DFT results

At the optB86b-vdW on r2SCAN geometries level, a substitutional Ca impurity at the Cu site (Ca_Cu) in tetragonal copper dialuminide (I4/mcm) (chemical potentials bounded by the elemental phases or spontaneous vacancy formation, competing compounds not considered) (remark: not checked against measurements) shows a defect formation energy of dissolved Ca, Cu-rich chemical potentials, bulk Ca reference of 2.62 eV and a defect formation energy of dissolved Ca, Al-rich chemical potentials, bulk Ca reference of 2.14 eV.